DFT results

With hybrid DFT (HSE06), we obtain for InAl3AsSb3 [Cm] (at 2 GPa) a unit cell dimension a of 14.21 Å, a b of 4.291 Å, a unit-cell edge length c of 7.444 Å, a crystal density of 4.725 g/cm3, a ⟨d_NN⟩ of 2.570 Å and a minimum first-shell distance around As of 2.456 Å.